Calculations on a (11-20)-oriented surface of La2IrAg in R-3m, rhombohedral (slab thickness = 4.2 Å) with HSE06 (remark: doubtful: it includes the strain energy of another functional's geometry) yield a surface energy γ of 0.84 J m-2.
With MACE-MPA-0 (machine-learned potential), we obtain for a (110)-oriented surface of Zr8Sn in I4/mmm, tetragonal (slab thickness = 13.6 Å) a surface energy γ of 1.49 J m-2.
With GGA-PBEsol, we obtain for a (10-11)-oriented surface of hexagonal YSi2 (slab thickness = 7.8 Å) a surface energy γ of 0.75 J m-2.
Calculations on a (11-20)-oriented surface of Hf3ZrCN2 in R3m, rhombohedral (slab thickness = 4.8 Å) with r²SCAN yield a surface energy γ of 2.67 J m-2.
Calculations on a (100)-oriented surface of ordered Ga0.6Al0.4As in I-4m2, tetragonal (slab thickness = 8.0 Å) with TM (remark: doubtful: it includes the strain energy of another functional's geometry) yield a surface energy γ of 0.77 J m-2.
With r²SCAN, we obtain for a (11-20)-oriented surface of Ag6Cu in R-3, rhombohedral (slab thickness = 3.7 Å) a surface energy γ of 1.12 J m-2.
Calculations on a (0001)-oriented surface of Pt2Cu in P6_3/mmc, hexagonal (slab thickness = 19.7 Å) with PBEsol+SOC (remark: doubtful: it includes the strain energy of another functional's geometry) yield a surface energy γ of 1.33 J m-2.
Calculations on a (001)-oriented surface of Sr2Ga3 in Cmcm, orthorhombic (slab thickness = 8.6 Å) with r²SCAN yield a surface energy γ of 0.89 J m-2.
Calculations on a (10-11)-oriented surface of YLuO3 in R-3, rhombohedral (slab thickness = 9.3 Å) with GGA-PBEsol yield a surface energy γ of 1.75 J m-2.
With LDA, we obtain for a (11-20)-oriented surface of MgZnIn in P-6m2, hexagonal (slab thickness = 6.9 Å) (remark: doubtful: it includes the strain energy of another functional's geometry) a surface energy γ of 0.77 J m-2.
With r²SCAN, we obtain for a (001)-oriented surface of RhNbO4 in P2/c, monoclinic (slab thickness = 5.1 Å) a surface energy γ of 1.44 J m-2.
With r2SCAN+D4, we obtain for a (11-20)-oriented surface of CdZn2S2Se in R3m, rhombohedral (slab thickness = 5.9 Å) a surface energy γ of 0.48 J m-2.
Calculations on the (010) surface of AgInSe2 in Pna21 (4.3 Å film) with optB86b-vdW (remark: doubtful: it includes the strain energy of another functional's geometry) yield a surface energy γ of 0.39 J m-2.
With HSE06, we obtain for the (110) surface of TaNi2Al in Fm-3m (10.5 Å film) (remark: doubtful: it includes the strain energy of another functional's geometry) a surface energy γ of 2.23 J m-2.
Calculations on the (10-11) surface of Fe2CoNi2 in R-3m (4.3 Å film) with r²SCAN yield a surface energy γ of 2.41 J m-2.
Calculations on a (010)-oriented surface of PbTe2 in Pnnm, orthorhombic (slab thickness = 11.8 Å) with GGA-PBEsol yield a surface energy γ of 0.20 J m-2.
With HSE06, we obtain for the (110) surface of Sc5Ir4Pd in P4/mmm (4.5 Å film) (remark: doubtful: it includes the strain energy of another functional's geometry) a surface energy γ of 1.77 J m-2.
With r²SCAN, we obtain for a (11-20)-oriented surface of ZrTiPt2Si2 in R3m, rhombohedral (slab thickness = 4.2 Å) a surface energy γ of 2.06 J m-2.
With LDA, we obtain for a (10-10)-oriented surface of MoNi5 in P-62m, hexagonal (slab thickness = 11.3 Å) (remark: doubtful: it includes the strain energy of another functional's geometry) a surface energy γ of 3.05 J m-2.
Calculations on a (110)-oriented surface of MgMnAu2 in P4/mmm, tetragonal (slab thickness = 11.3 Å) with MACE-MPA-0 (machine-learned potential) yield a surface energy γ of 0.79 J m-2.
With PET-OMat-S (machine-learned potential), we obtain for a (11-20)-oriented surface of ScAl2 in P6/mmm, hexagonal (slab thickness = 13.4 Å) a surface energy γ of 1.18 J m-2.
With HISS, we obtain for the (001) surface of Li2O in P42/mnm (12.2 Å film) (remark: doubtful: it includes the strain energy of another functional's geometry) a surface energy γ of 1.29 J m-2.
With r²SCAN, we obtain for a (111)-oriented surface of vacancy-ordered double perovskite Cs2TeCl6 (slab thickness = 12.0 Å) a surface energy γ of 0.08 J m-2.
With r²SCAN, we obtain for a (001)-oriented surface of CaIrGa4 in Pmma, orthorhombic (slab thickness = 20.7 Å) a surface energy γ of 1.07 J m-2.